Computed values

We ran r²SCAN on HgCdSTe in R3m and found that its lowest ω_opt(Γ) (< 0 if imaginary) is 21.11 cm^-1.
When Mg₂Pb₄S₃Se₃ in Cm, no. 8 is calculated with GGA-PBEsol, the lowest ω_opt(Γ) (< 0 if imaginary) is 41.59 cm^-1.
We ran GGA-PBEsol on intermetallic Ta₂WNb₃ in Amm2, no. 38 and found that its lowest ω_opt(Γ) (< 0 if imaginary) is 105.7 cm^-1, its λ is 0.785 and its electron mean free path (EMFP) at 300 K is 4.179 nm.
We ran r²SCAN+rVV10 on ClIPb in P3m1, no. 156 (on the lattice of CaClI) and found that its lowest ω_opt(Γ) (< 0 if imaginary) is 71.02 cm^-1.